Calculated properties

With r2SCAN with semicore states, we obtain for an O atom (bonded to 1 Ga and 2 Zn at 1.80 to 2.10 Å) in amorphous InGaZnO4 of low density (4.75 g/cm³) (defect-free, quenched sample 2) (remark: such values missed their lab check; a learned potential made the glass) a C_Q(¹⁷O) of 4.51 MHz.